| Formula | Case | Method | Remark | E$_{onset}$ (O K-edge, σ = 0.25 Mb) [eV] | Centroid energy of the O K-edge absorption spectrum between 528 and 548 eV [eV] | O K-edge XAS peak position (1st of 3 peaks) [eV] | E$_{peak}$ (O K-edge XAS, 2nd of 3 peaks) [eV] | hν at O K-edge XAS peak 3 of 3 [eV] |
|---|---|---|---|---|---|---|---|---|
| a-InGaZnO$_{4}$ (cooling rate 3 K/ps) | O atom (neighbours Ga at 1.87 Å (which has 4 O), Ga at 1.88 Å (4 O), In at 2.21 Å (5 O)), sample 6, generated by quenching, no defect introduced, smeared by 1 eV, energy axis anchored to the peak position measured for ZnO | LAK with a full core hole on r2SCAN geometries | such values missed their lab check; a learned potential made the glass | 532.23 | 538.54 | 533.9 | 535.7 | 538.7 |